PBEsol gives CoCu (No. 187) (ε$_{biax}$ = -2.4% in the (11$\bar{2}$0) plane) a lattice strain Δd/d$_0$ of the (11$\bar{2}$0) planes of 2.526 %.